Computed values

Mg2PdCu3 (space group R-3m), (21-31)-oriented surface by r2SCAN → electron work function 3.8 eV
SrNiGe (space group Pnma), (001)-oriented surface, NM calculation by r2SCAN → electron work function 2.6 eV
Ta3Nb2Ge4 (space group P21/c), (30-2)-oriented surface by r2SCAN → electron work function 4.4 eV
CaB4 (calcium tetraboride) (space group P4/mbm), (211)-oriented surface by r2SCAN+rVV10 → electron work function 4.1 eV
ThTaC2 (space group Pnma), (101)-oriented surface by r2SCAN → electron work function 2.5 eV
LiIrGa (space group P63/mmc), (11-22) surface by r2SCAN → electron work function 3.7 eV
Sc5Si4 (space group Pnma), (100)-oriented surface by r2SCAN → electron work function 3.6 eV
ZnAl2 (space group P-3m1), (01-11)-oriented surface by r2SCAN → electron work function 4.0 eV
Nb4Ge2C (space group Fd-3m), (100)-oriented surface by r2SCAN → electron work function 3.2 eV
HfNb2C3 (space group C2/m), (10-1)-oriented surface by r2SCAN → electron work function 3.4 eV
TbRh2Si2 (space group I4/mmm), (001)-oriented surface by r2SCAN → electron work function 2.8 eV
Ti2SbTe2 (space group R-3m), (0001)-oriented surface by r2SCAN+D4 → electron work function 4.9 eV
Zr8C2O (space group C2/m), (111)-oriented surface by r2SCAN → electron work function 3.2 eV
Mo5C2 (space group C2/c), (11-1)-oriented surface by PBEsol → electron work function 4.3 eV
φ-Mn3Al10, (10-12)-oriented surface by r2SCAN → electron work function 4.2 eV
Ta2NbRu (space group Fm-3m), (110) surface by r2SCAN → electron work function 4.5 eV
V6FeAl (space group Pm-3), (111)-oriented surface by r2SCAN → electron work function 3.8 eV
Hf3Os (space group Immm), (013)-oriented surface by r2SCAN → electron work function 3.8 eV
AlB2-type TaB2 (space group P6/mmm), (10-11) surface by r2SCAN → electron work function 4.4 eV [expt.: TaB2 (P6/mmm): work function = 4.09 eV (298 K)]
BiSb2Te4 (space group R-3m), (0001)-oriented surface by r2SCAN+D4 → electron work function 4.3 eV
La2Pt2O7 (space group Fd-3m), (211)-oriented surface by r2SCAN → electron work function 4.8 eV
Rh7B3 (space group P63mc), (10-10)-oriented surface by r2SCAN → electron work function 4.8 eV
Dy2Rh3Si5 (space group C2/c), (12-1)-oriented surface by r2SCAN → electron work function 4.2 eV
HgGeS (space group Pmmn), (011)-oriented surface by r2SCAN+rVV10 → electron work function 4.4 eV